DFT results

When one Na atom on suspended single-layer 1H-MoTe$_{2}$ with two vertically aligned Te vacancies, one per face is calculated with rev-vdW-DF2 on r2SCAN+rVV10 geometries (remark: the same calculation in r2SCAN+rVV10 missed its lab check), the binding energy (at its deepest site, against the free atom, positive if bound) is 1.76 eV, the energy relative to the free atom (at the transition state for passing through) is -0.02 eV, the energy relative to an adatom on the pristine sheet (at its deepest site) is -0.93 eV and the energy relative to an adatom on the pristine sheet (at the transition state for passing through) is 0.81 eV.